First-principles data

Within HSE06, a (110)-oriented ZrCu2Zn surface (Fm-3m) (film thickness 4.3 Å) is found to have an E_vac − E_F of 4.0 eV.

a (11-20)-oriented RuNi surface (P3m1) (film thickness 3.9 Å) was studied in PBEsol, where its E_vac − E_F equals 4.5 eV.

Within r2SCAN, the (100) surface of ZrAsS (Immm) (8.9 Å film) is found to have an E_vac − E_F of 4.2 eV.

Within r2SCAN+rVV10+SOC, a (0001)-oriented Ir3Al4 surface (R-3m) (film thickness 20.2 Å) is found to have an E_vac − E_F of 4.6 eV.